r2SCAN meta-GGA run on B impurity in the Σ17 (410)/[001] symmetrical tilt grain boundary of fcc Cu, one solute atom per 0.79 nm² (remark: not checked against measurements) finished: free surface segregation energy E_seg (bulk Cu interstitial reference, most stable site on either fracture surface, exothermic negative) = -1.08 eV